DFT results

Hf2Ti2C3N in R3m by r2SCAN -> density 9.35 g/cc, energy above the lowest-energy combination of other phases 55 meV atom⁻¹, E_coh 7.47 eV per atom, electronic DOS g(EF) 0.15 per eV per atom
ErTaIr6 in P4/mmm by r2SCAN -> density 20.21 g/cc, energy above the lowest-energy combination of other phases 50 meV atom⁻¹, electronic DOS g(EF) 0.69 per eV per atom
RbC9 in #12 by r2SCAN -> density 2.38 g/cc, energy above the lowest-energy combination of other phases 0 meV atom⁻¹, E_coh 6.98 eV per atom, electronic DOS g(EF) 0.20 per eV per atom
ZnIn2SnO6 in #73 by r2SCAN -> density 6.83 g/cc, energy above the lowest-energy combination of other phases 29 meV atom⁻¹, E_coh 4.41 eV per atom
PbMg2O4 in #74 by r2SCAN -> density 6.16 g/cc, energy above the lowest-energy combination of other phases 38 meV atom⁻¹, E_coh 4.61 eV per atom
Y2InGe2 in #127 by r2SCAN -> density 6.37 g/cc, energy above the lowest-energy combination of other phases -1 meV atom⁻¹, E_coh 4.49 eV per atom, electronic DOS g(EF) 0.44 per eV per atom
NiTi2Te6 in P-3m1 by r2SCAN -> density 6.30 g/cc, energy above the lowest-energy combination of other phases 7 meV atom⁻¹, E_coh 3.69 eV per atom, electronic DOS g(EF) 0.48 per eV per atom
Tb3Zn2Ga in #164 by r2SCAN -> density 8.25 g/cc, energy above the lowest-energy combination of other phases 15 meV atom⁻¹, electronic DOS g(EF) 0.88 per eV per atom
Al13Ti3O21 in #148 by r2SCAN -> density 4.16 g/cc, E_coh 6.36 eV per atom, electronic DOS g(EF) 0.065 per eV per atom
HfZr3Si8 in #25 by r2SCAN -> density 5.64 g/cc, energy above the lowest-energy combination of other phases 2 meV atom⁻¹, E_coh 5.70 eV per atom, electronic DOS g(EF) 0.21 per eV per atom
Ni3ZnAl6 in #164 by PBEsol -> density 4.77 g/cc, energy above the lowest-energy combination of other phases 28 meV atom⁻¹, electronic DOS g(EF) 0.21 per eV per atom
YIrZn in #189 by r2SCAN -> density 10.15 g/cc, energy above the lowest-energy combination of other phases 20 meV atom⁻¹, E_coh 4.97 eV per atom, electronic DOS g(EF) 0.44 per eV per atom
Ta8CoSi3 in P4/nnc by r2SCAN -> density 13.88 g/cc, energy above the lowest-energy combination of other phases -37 meV atom⁻¹, E_coh 7.42 eV per atom, electronic DOS g(EF) 0.47 per eV per atom
HfZr2O3 in #189 by r2SCAN -> density 8.91 g/cc, E_coh 7.24 eV per atom, electronic DOS g(EF) 0.009 per eV per atom
Ti2TaGeC2 in #194 by r2SCAN -> density 8.21 g/cc, E_coh 6.96 eV per atom, electronic DOS g(EF) 0.349 per eV per atom
Ta3Si in P42/n by r2SCAN -> density 14.12 g/cc, energy above the lowest-energy combination of other phases -22 meV atom⁻¹, E_coh 7.62 eV per atom, electronic DOS g(EF) 0.49 per eV per atom; vs experimental value: density 14.11 g/cm³ (PTi3 type)
corundum-type diindium trioxide in #167 by r2SCAN -> density 7.23 g/cc, energy above the lowest-energy combination of other phases 21 meV atom⁻¹, E_coh 4.49 eV per atom; vs experimental value: density 7.31 g/cm³ (corundum type, calculated from cell); In2O3 (Ia-3): cohesive energy 4.49 eV per atom
LiHf3Re2 in Fd-3m by r2SCAN -> density 14.41 g/cc, energy above the lowest-energy combination of other phases 215 meV atom⁻¹, E_coh 5.99 eV per atom, electronic DOS g(EF) 0.87 per eV per atom
Ni4Zn3Al6Si in P63/mmc by r2SCAN -> density 5.53 g/cc, energy above the lowest-energy combination of other phases 84 meV atom⁻¹, E_coh 3.89 eV per atom, electronic DOS g(EF) 0.28 per eV per atom
Cr7C3 in P63mc by r2SCAN -> density 7.17 g/cc, energy above the lowest-energy combination of other phases 76 meV atom⁻¹, E_coh 4.65 eV per atom, electronic DOS g(EF) 0.74 per eV per atom; vs experimental value: Cr7C3 (hexagonal): density 6.92 g/cm³ (theoretical density); Cr7C3 (trigonal, P31c): cohesive energy 5.35 eV per atom (atomization energy from thermochemical data at 298 K)
Sc6ON2 in #164 by r2SCAN -> density 3.65 g/cc, energy above the lowest-energy combination of other phases 103 meV atom⁻¹, E_coh 5.70 eV per atom, electronic DOS g(EF) 0.40 per eV per atom
magnesium aluminium oxide spinel in #227 by r2SCAN -> density 3.58 g/cc, energy above the lowest-energy combination of other phases -41 meV atom⁻¹, E_coh 6.15 eV per atom; vs experimental value: density 3.58 g/cm³ (spinel), cohesive energy 6.101 eV per atom
DyRu2SiC in #63 by r2SCAN -> density 9.03 g/cc, energy above the lowest-energy combination of other phases -76 meV atom⁻¹, electronic DOS g(EF) 0.45 per eV per atom
V4ZnAl in #123 by r2SCAN -> density 5.86 g/cc, energy above the lowest-energy combination of other phases 123 meV atom⁻¹, E_coh 4.04 eV per atom, electronic DOS g(EF) 0.54 per eV per atom